Simulation summary

r²SCAN+rVV10 run on wolframite-type NiMoO4 [P2/c], Ni-site Cr, 1-in-4 replacement (remark: not the ground state) finished: total magnetic moment per cell = 8 μB, largest local spin magnetic moment μ_spin = 2.473 μB
TASK run on ordered W0.5Mo0.5Se2 [R3m], neutral Se antisite on the Mo site, 24 atoms per supercell (remark: doubtful: the moment doesn't fit the electron count, so bands are partly filled on this k-mesh) finished: total magnetic moment per cell = 0.634 μB, largest local spin magnetic moment μ_spin = 0.470 μB
HLE16 run on SrPbHf2O6 [Amm2], Pb-site Au, 1-in-4 replacement finished: total magnetic moment per cell = 1 μB, largest local spin magnetic moment μ_spin = 0.370 μB
PBEsol run on wurtz-stannite Cu2FeSiS4, Si-site B, 1-in-4 replacement (remark: doubtful: the moment doesn't fit the electron count, so bands are partly filled on this k-mesh) finished: total magnetic moment per cell = 16.71 μB, largest local spin magnetic moment μ_spin = 3.086 μB
PBEsol run on Pd2Au3Cu [C2/m], Pd-site Co (site 1 of 3), 1-in-12 replacement (remark: doubtful) finished: total magnetic moment per cell = 2.453 μB, largest local spin magnetic moment μ_spin = 2.017 μB
r²SCAN+rVV10 run on r-BN [R3m], neutral B interstitial, 50-atom cell finished: total magnetic moment per cell = 1 μB, largest local spin magnetic moment μ_spin = 0.159 μB
PBEsol run on delafossite CuGaO2, Cu-site Mn, doped with 25% manganese finished: total magnetic moment per cell = 4.032 μB, largest local spin magnetic moment μ_spin = 3.386 μB
HSE06 run on tau-MnAl, Mn-site Ag, 1-in-16 replacement (remark: doubtful) finished: total magnetic moment per cell = 54.38 μB